DFT results

tetragonal ordered Cs0.5K0.5HCl2 (space group I422, #97) | OFR2 | cell volume per atom: 26 A^3/atom
triclinic C6H4ClNO2 (space group P1, #1), under 4 GPa pressure | r²SCANh | theoretical VBM–CBM gap: 3.7 eV